Calculations on Al4 Cu5 Ni1 (#156) with rev-vdW-DF2 yield a magnetic moment per atom of 0.00 μB/atom.
With TASK, we obtain for Cl1 F1 Yb1 (#129) (under 12 GPa pressure) a conduction-band effective mass of 0.44 m₀.
With MACE-MPA-0 (machine-learned potential), we obtain for C3 Hf1 Ti3 (#63) a mean atomic volume of 12.1 Å³ per atom.
Calculations on Cr1 Ir2 Ru1 (#123) with DFT-r2SCAN (remark: doubtful) yield a calculated bandgap energy of 0.00 eV.
With DFT-r2SCAN, we obtain for Pb4 S7 Sn3 (#44) (-1.5% strain applied along the [100] axis) a strain energy Es of 1.114 meV atom⁻¹ and a tension-positive uniaxial stress of -0.911 GPa.
Calculations on C6H22Br4N2Sn (#2) (under 3 GPa pressure) with vdW-DF-cx yield a calculated bandgap energy of 4.14 eV.
Calculations on Bi1 S2 Sb3 Se2 Te2 (#6) (-3.6% strain applied along the [100] axis) with rev-vdW-DF2 yield a mean atomic volume of 28.7 Å³ per atom.
Calculations on VCr5RhNi (P1) (on the lattice of Ta5VRhNi) with DFT-r2SCAN (remark: doubtful) yield a calculated bandgap energy of 0.00 eV.